DFT results

Formula; Symmetry; System; Theory; Remark; Result
orthorhombic La2Au3Ag; Fmmm, #69; In at the Au position (In_Au) (site 1 of 2), 1-in-18 replacement; SG4; -; density of states within about 0.4 eV of the Fermi energy 0.725 states/eV per atom
orthorhombic SrMo15; Cmmm, #65; intermediate pair; hybrid DFT (HSE06); -; density of states within about 0.4 eV of the Fermi energy 0.529 states/eV per atom
tetragonal Sr2Pt3Ga4Sn; P-4m2, #115; neutral Ga monovacancy (V_Ga) (site 1 of 3), cell size N_atoms = 30; SOGGA; -; density of states within about 0.4 eV of the Fermi energy 0.442 states/eV per atom
cubic WN; Pm-3m, #221; C at the N position (C_N), 1-in-12 replacement; DFT (r2SCAN); -; density of states within about 0.4 eV of the Fermi energy 0.268 states/eV per atom
monoclinic Cu2InSeS2; Cc, #9; Sb at the Se position (Sb_Se), 1-in-6 replacement; DFT (PBEsol); -; density of states within about 0.4 eV of the Fermi energy 0.422 states/eV per atom
rhombohedral CrRu2Sn; R-3m, #166; -; DFT (PBEsol); -; "density of states within about 0.4 eV of the Fermi energy 0.516 states/eV per atom; maximum spin magnetic moment on a single atom 2.328 μB"
Sc3Ti2TaN6; C2/m; neutral Ti vacancy, 36-atom cell; DFT (r2SCAN); -; density of states within about 0.4 eV of the Fermi energy 0.249 states/eV per atom
monoclinic Ca2GaAl2; C2/m, #12; -; r²SCAN+rVV10; -; density of states within about 0.4 eV of the Fermi energy 0.408 states/eV per atom
Au2AgSn; P4/mmm; neutral Au-on-Ag antisite, 32-atom cell; vdW-DF-cx; -; density of states within about 0.4 eV of the Fermi energy 0.296 states/eV per atom
monoclinic Al2PAs; C2/m, #12; neutral Al monovacancy (V_Al) (next to 2 Al, 2 As and 4 P), cell size N_atoms = 32; DFT (r2SCAN); doubtful; density of states within about 0.4 eV of the Fermi energy 0.314 states/eV per atom
Hf2W10Mo9C21; P3; middle pair; DFT (PBEsol); -; density of states within about 0.4 eV of the Fermi energy 0.315 states/eV per atom
V2MoFe; P4/mmm; neutral Mo-on-V antisite, 32-atom cell; DFT (r2SCAN); -; density of states within about 0.4 eV of the Fermi energy 0.798 states/eV per atom
orthorhombic BaPtAuAs2; Cmme, #67; Sr at the Ba position (Sr_Ba), 1-in-6 replacement; DFT (r2SCAN); -; density of states within about 0.4 eV of the Fermi energy 0.284 states/eV per atom
CsCl-type CoSi; Pm-3m; Ti substituting for Co, 12.5% Ti; DFT (PBEsol); -; "density of states within about 0.4 eV of the Fermi energy 0.773 states/eV per atom; spin polarization near the Fermi level -10.55 %; total magnetic moment per cell 1.681 μB; maximum spin magnetic moment on a single atom 0.248 μB"
post-perovskite CaIrO₃; -; Bi at the Ir position, 1 in every 6 substituted; DFT (r2SCAN); -; density of states within about 0.4 eV of the Fermi energy 0.433 states/eV per atom
monoclinic Ga3Al3NAs5; Pm, #6; neutral As monovacancy (V_As) (site 4 of 5), cell size N_atoms = 24; DFT (r2SCAN); -; density of states within about 0.4 eV of the Fermi energy 0.102 states/eV per atom